DFT results

hybrid DFT (HSE06) run on WS2, two-dimensional crystal, -0.5% in-plane biaxial strain finished: theoretical energy band gap = 2.50 eV